First-principles data

- amorphous In-Ga oxide (In:Ga = 1:1), O atom (of a hydroxyl; neighbours Ga at 1.92 Å (which has 4 O), In at 2.17 Å (5 O); H at 0.974 Å; 0.97 Å from the defect) at interstitial H (charge -1; as a hydroxyl; nearest metals Ga at 2.4 Å, In at 2.7 Å, In at 2.8 Å, Ga at 3.0 Å and Ga at 3.1 Å): LAK on r2SCAN geometries (remark: such values missed their lab check; a learned potential made the glass; it may ionize in a larger cell; metals trap two of the electrons, and in HSE06 such forms are almost never as stable as charge +1; the sign means little, as η is near 1) quadrupole coupling C_Q of ¹⁷O -7.18 MHz, field-gradient asymmetry η 0.77
- a-InGaZnO (In:Ga:Zn = 10:1:1), O atom (bonded to 3 In and 1 Ga; 2.94 Å from the defect) at an O vacancy holding two H (charge +2; as one H on metal and a hydroxyl; the missing O was bonded to 3 In and 1 Ga; nearest metals Ga at 1.8 Å, In at 2.2 Å, In at 2.5 Å, In at 2.8 Å and In at 3.6 Å): LAK on r2SCAN geometries (remark: such values missed their lab check; a learned potential made the glass; includes a lasting rearrangement of the glass) quadrupole coupling C_Q of ¹⁷O -2.62 MHz